First-principles data

## S solute at the Σ13 (510)/[001] symmetrical tilt grain boundary of fcc Cu, solute concentration at the boundary of 1 atom/0.98 nm²
r2SCAN results
remark: this method missed its lab check
solute segregation energy to the lowest-energy site from a substitutional site in bulk Cu (negative if bound): -1.09 eV